First-principles data

NbMoN2 (P63/mmc) by DFT-r2SCAN -> K_0 349 GPa
La2O3Te (No. 71) by r²SCAN+rVV10 -> magnetic moment per atom 0.00 Bohr magnetons per atom
NbInNa2O2 (No. 187) by DFT-r2SCAN -> magnetic moment per atom 0.00 Bohr magnetons per atom
NaSbSe2 (C2/c) by r²SCAN+rVV10 -> calculated minimum direct band gap 0.79 eV; vs experimental value: NaSbSe2 (Fm-3m): band gap 1.3 eV (298 K, approximate)
GeSbI2 (P3m1) by DFT-r2SCAN -> calculated minimum direct band gap 0.64 eV
Li5CuS3 (Imm2) by DFT-r2SCAN -> D_calc 2.41 g/cc, E_hull (compound itself excluded from the hull) 13 meV atom⁻¹, crystal binding energy relative to isolated atoms 3.58 eV atom⁻¹
Ta2Bi (P-3m1) by r²SCAN+rVV10 -> magnetic moment per atom 0.00 Bohr magnetons per atom
Hf3In4O12 (No. 146) by DFT-r2SCAN -> D_calc 8.51 g/cc, crystal binding energy relative to isolated atoms 6.03 eV atom⁻¹
Pt3Cd2Tl2S6 (No. 166) by r²SCAN+rVV10 -> volume 22.2 Å³/atom
CaSr (No. 227) by DFT-r2SCAN -> magnetic moment per atom 0.00 Bohr magnetons per atom
MgNi2Si2 (I4/mmm) by DFT-r2SCAN -> K_0 132 GPa
ThNa2S3 (No. 148) by HSEsol -> heat of formation -1.76 eV atom⁻¹